r2SCAN run on Fe4Rh2O9 (space group P-3c1) finished: E_form = -1.41 eV atom⁻¹
r2SCAN run on Al2ZrO5 (space group C2/c) finished: E_form = -3.30 eV atom⁻¹
r2SCAN+rVV10 run on Co3S4 (cobalt(II,III) sulfide) (space group C2/m) finished: E_form = -0.50 eV atom⁻¹ [observed: Co3S4 (Fd-3m): formation enthalpy = -359.2 kJ/mol (298 K)]
r2SCAN+U run on Mn2Si3O8 (space group P-4) finished: E_form = -2.74 eV atom⁻¹